First-principles data

- pristine TiN(100), reaction [CH3O]* + RuCp2 → C5H5* + [CH3O]Ru(C5H5)* (RuCp2 = bis(cyclopentadienyl)ruthenium) at a full inhibitor layer of trimethoxy(propyl)silane (bound by Si(nPr)(OMe)3 → SiC5H13O2* + CH3O*; 1.7 per nm²), less one molecule per cell,, simulation cell cross-section 1.78 nm²: r²SCAN+rVV10 (remark: not checked against measurements; from a constrained structure, not a true saddle; the constraint may raise the top) transition-state energy relative to the separated reactants 2.89 eV, activation energy from the adsorbed state 3.84 eV
- amorphous SiO2 with 4.1 OH per nm², reaction O-[C3H9Si]* + AlMe2(OiPr) → O-AlMe(OiPr)* + [C3H9Si]Me (AlMe2(OiPr) = isopropoxodimethylaluminium) at a full inhibitor layer of (dimethylamino)trimethylsilane (bound by SiMe3(NMe2) + H* → SiC3H9* + C2H7N; 2.8 per nm²), less one molecule per cell,, 1.45 nm² cell: rev-vdW-DF2//r²SCAN+rVV10 (remark: not checked against measurements; one patch of a glass that a learned potential made; the slab has a lower form) transition-state energy relative to the separated reactants 0.78 eV, activation energy from the adsorbed state 1.69 eV, energy change of reaction from isolated reactants to adsorbed products -1.12 eV, reaction energy including product desorption, relative to the separated reactants -1.18 eV
- Si36F8O68 model of FSG (SiOF) containing 7 atom % F, reaction Si-F + H2 → Si-H + HF of one molecule with one Si-F bond, average of 3 typical bonds: r²SCAN+rVV10 (remark: barely checked against measurements; the glass is a bond-switching model; probably about 0.2 eV too low, to judge by coupled cluster on molecules) transition state energy E_TS (referenced to the free gas and pristine glass) 2.57 eV, energy barrier relative to the most stable pre-reaction complex at the bond 2.68 eV
- porous organosilicate glass (SiCOH) with two methyl groups to three Si (modelled as Si27C18O45H54), reaction Si-CH3 + HCl → Si-Cl + CH4 of one molecule with one Si-CH3 bond, at one 1.84 Å bond picked as typical, with the attacked Si bonded to 3 O and 1 C, and the leaving C to 3 H and 1 Si at angles of 111°, 111° and 112° to the bond: PBE0-D3(BJ) on r²SCAN+rVV10 geometries (remark: barely checked against measurements; the glass is a bond-switching model; probably about 0.2 eV too low, to judge by coupled cluster on molecules) transition state energy E_TS (referenced to the free gas and pristine glass) 1.76 eV, energy barrier relative to the most stable pre-reaction complex at the bond 2.08 eV
- clean (111) facet of Cu, reaction [C4H9S]* + Hf(NEtMe)4 → NEtMe* + [C4H9S]Hf(NEtMe)3* (Hf(NEtMe)4 = tetrakis(ethylmethylamido)hafnium) at a full inhibitor layer of butanethiol (bound by BuSH → C4H9S* + ½ H2; 6.1 per nm²), less one molecule per cell,, simulation cell cross-section 1.48 nm²: rev-vdW-DF2//r²SCAN+rVV10 (remark: not checked against measurements; a higher saddle may lie on the way; a surface atom is drawn up, over an unknown barrier; an inhibitor lifts off the surface, over an unknown barrier; an unconfirmed saddle) transition-state energy relative to the separated reactants 1.60 eV, activation energy from the adsorbed state 2.18 eV
- bare W(110), reaction HfCp(NMe2)3 → Hf(C5H5)(NMe2)2* + NMe2* (HfCp(NMe2)3 = (cyclopentadienyl)tris(dimethylamido)hafnium) at a full inhibitor layer of isopropanol (bound by iPrOH → C3H7O* + ½ H2; 4.0 per nm²), less one molecule per cell,, 1.48 nm² cell: rev-vdW-DF2//r²SCAN+rVV10 (remark: not checked against measurements; an unconfirmed saddle; the inhibitors move aside, over an unknown barrier) transition-state energy relative to the separated reactants 1.99 eV, activation energy from the adsorbed state 2.62 eV, transition-state energy difference between the inhibited and uninhibited surfaces (inhibited − uninhibited, each at its best site) 4.37 eV
- clean (0001) facet of Ru, reaction RuCp2 → C10H9Ru* + H* (by C-H scission; RuCp2 = bis(cyclopentadienyl)ruthenium) at a full inhibitor layer of trimethoxy(propyl)silane (bound by Si(nPr)(OMe)3 → SiC6H15O3* + ½ H2; 1.9 per nm²), simulation cell cross-section 1.57 nm²: rev-vdW-DF2//r²SCAN+rVV10 (remark: not checked against measurements; the inhibitors move aside, over an unknown barrier) transition-state energy relative to the separated reactants 0.60 eV, activation energy from the adsorbed state 1.22 eV, transition-state energy difference between the inhibited and uninhibited surfaces (inhibited − uninhibited, each at its best site) 2.31 eV, energy change of reaction from isolated reactants to adsorbed products -0.02 eV
- a-Si2N2O, reaction Si-O + HBr → Si-Br + H-O of one molecule with one Si-O bond, at a typical Si–O–Si linkage of 135°, breaking bond 1.63 Å, target Si bonded to 2 O and 2 N, leaving O to 2 Si: r²SCAN+rVV10 (remark: barely checked against measurements; a learned potential made the glass; probably about 0.2 eV too low, to judge by coupled cluster on molecules; the highest of 2 saddles) transition state energy E_TS (referenced to the free gas and pristine glass) 3.62 eV, energy barrier relative to the most stable pre-reaction complex at the bond 0.32 eV
- a-Si3N4 with 4.3 NH2/nm² and 4.3 NH/nm², reaction Mo(CO)6 → MoC6O6(NH2)* (in which the surface's Si-N bond parts, with what it took from the surface in brackets) at a full inhibitor layer of methanesulfonic acid (bound by MeSO3H + NH2* → CH3SO3* + NH3; 3.4 per nm²), less one molecule per cell,, simulation cell cross-section 1.16 nm²: ωB97M-V//r²SCAN+rVV10 (remark: not checked against measurements; its edge-sharing tetrahedra may be unusually reactive; one patch of a glass that a learned potential made; the slab has a lower form) transition-state energy relative to the separated reactants 1.48 eV, activation energy from the adsorbed state 2.23 eV, transition-state energy difference between the inhibited and uninhibited surfaces (inhibited − uninhibited, each at its best site) 0.31 eV, energy change of reaction from isolated reactants to adsorbed products 0.38 eV
- amorphous Al2O3 with 7.2 OH per nm², reaction [C6H5S]* + MoCl5 → Cl* + [C6H5S]MoCl4 at a full inhibitor layer of benzenethiol (bound by PhSH + OH* → C6H5S* + H2O; 2.7 per nm²), less one molecule per cell,, 1.11 nm² cell: optB88-vdW//r²SCAN+rVV10 (remark: not checked against measurements; an unconfirmed saddle; one patch of a glass that a learned potential made; the slab has a lower form) transition-state energy relative to the separated reactants -1.21 eV, activation energy from the adsorbed state 0.62 eV
- amorphous WO3 with 4.1 OH per nm² (a model of tungsten's native oxide), reaction O-H* + HfCl4 → O-HfCl3* + HCl at a full inhibitor layer of acetic acid (bound by AcOH + OH* → C2H3O2* + H2O; 3.4 per nm²), 1.46 nm² cell: optB88-vdW//r²SCAN+rVV10 (remark: not checked against measurements; from a constrained structure, not a true saddle; one patch of a glass that a learned potential made) transition-state energy relative to the separated reactants 0.24 eV, activation energy from the adsorbed state 1.67 eV, transition-state energy difference between the inhibited and uninhibited surfaces (inhibited − uninhibited, each at its best site) 1.03 eV
- amorphous HfO2 film surface with an areal OH density of 6.7/nm², reaction O-H* + HfCp(OMe)3 → O-Hf(OMe)3* + CpH (HfCp(OMe)3 = (cyclopentadienyl)trimethoxohafnium) at a full inhibitor layer of bis(dimethylamino)dimethylsilane (bound by SiMe2(NMe2)2 + H* → SiC4H12N* + C2H7N; 1.7 per nm²), less one molecule per cell,, simulation cell cross-section 1.19 nm²: ωB97M-V//r²SCAN+rVV10 (remark: not checked against measurements; a higher saddle may lie on the way; one patch of a glass that a learned potential made) transition-state energy relative to the separated reactants -0.68 eV, activation energy from the adsorbed state 1.54 eV, transition-state energy difference between the inhibited and uninhibited surfaces (inhibited − uninhibited, each at its best site) 0.83 eV
- amorphous TiO2 film surface with an areal OH density of 4.1/nm², reaction [C5H6N]* + Ru(tmm)(CO)3 → [C5H6N]Ru(tmm)(CO)2* + CO (Ru(tmm)(CO)3 = tricarbonyl(trimethylenemethane)ruthenium) at a full inhibitor layer of pyridine (bound by pyridine + H* → C5H6N*; 1.4 per nm²), simulation cell cross-section 1.46 nm²: r²SCAN+rVV10 (remark: not checked against measurements; from a constrained structure, not a true saddle; one patch of a glass that a learned potential made; the reference layer relaxed to a lower form) transition-state energy relative to the separated reactants 1.75 eV, activation energy from the adsorbed state 2.49 eV
- a-SiO2 with OH:Si = 1:6 (Si36O75H6 cell), reaction Si-OH + NH3 → Si-NH2 + H2O of one molecule with one Si-OH bond, minimum from a search over such bonds: PBE0-D3(BJ) on r²SCAN+rVV10 geometries (remark: barely checked against measurements; the glass is a bond-switching model; probably about 0.2 eV too low, to judge by coupled cluster on molecules) transition state energy E_TS (referenced to the free gas and pristine glass) 0.84 eV
- a-GeO2, reaction Ge-O + HF → Ge-F + H-O of one molecule with one Ge-O bond, single 1.76 Å bond picked for low TS energy, attacked Ge 4-fold coordinated by O, leaving O 2-fold coordinated by Ge, bond angle at that O 110°: PBE0-D3(BJ) on r²SCAN+rVV10 geometries (remark: barely checked against measurements; a learned potential made the glass; probably about 0.2 eV too low, to judge by coupled cluster on molecules; the attacked bond doesn't fully break) transition state energy E_TS (referenced to the free gas and pristine glass) 0.14 eV
- amorphous Ta2O5 film surface with an areal OH density of 4.7/nm², reaction O-H* + HfCl4 → O-HfCl3* + HCl at a full inhibitor layer of butylphosphonic acid (bound by BuPO3H2 + OH* → PC4H10O3* + H2O; 4.7 per nm²), less one molecule per cell,, simulation cell cross-section 1.27 nm²: ωB97M-V//r²SCAN+rVV10 (remark: not checked against measurements; an unconfirmed saddle; one patch of a glass that a learned potential made; the reference layer relaxed to a lower form; the slab has a lower form) transition-state energy relative to the separated reactants 0.48 eV, activation energy from the adsorbed state 2.38 eV, transition-state energy difference between the inhibited and uninhibited surfaces (inhibited − uninhibited, each at its best site) 1.85 eV